DFT results

[harmonic transition-state theory on r2SCAN+rVV10//rev-vdW-DF2] SiH₃Cl* → SiH₂Cl* + H* on F-precovered, Si-terminated NbSi₂(10-12) (16.3 F/nm²), A = 1.53 nm² (remark: the same calculation in rev-vdW-DF2 missed its lab check on clean surfaces' barriers; the surface itself rearranges; an adsorbed state may be short-lived; the layer rearranges into a higher form than its reference, and a lower one may exist; the layer has a lower arrangement that the search missed; the layer rearranges into a lower form than its reference; may include a further rebuilding of the surface; only an estimate, as no saddle converged; may be too fast, as any rise to the separated fragments isn't counted): log10 of the reverse rate coefficient in s⁻¹ per surface site at 300 °C, for unit coverages of the reacting species = 11.1